Calculated properties

r2SCAN+rVV10 predicts that HF-covered hydroxylated monoclinic HfO₂(1̄11) (terminal OH 2.3 nm⁻², bridging OH 2.3 nm⁻², HF 4.6 nm⁻²) (1.31 nm² surface cell) (remark: a rebuilt layer, which a real surface needn't reach; from a provisional projection) has a mean ICOHP for H-O pairs where the added H binds to 1 O of -9.02 eV and a ⟨ICOBI⟩(H–O), added H, CN_O = 1 of 0.74.
r2SCAN+rVV10 gives the initially bare monoclinic ZrO₂ (1̄11) surface at a HF coverage of 5.3 nm⁻² (1.33 nm² surface cell) (remark: a rebuilt layer, which a real surface needn't reach; from a provisional projection) a mean ICOHP for H-O pairs where the added H binds to 1 O of -9.10 eV and a ⟨ICOBI⟩(H–O), added H, CN_O = 1 of 0.74.